formula  space group  theory  energy above hull (E_hull) [meV atom⁻¹]  energy of cohesion [eV atom⁻¹]  theoretical density [g/cm³]
BeB2H6  Ibam, orthorhombic  r2SCAN+rVV10  41  3.49  0.81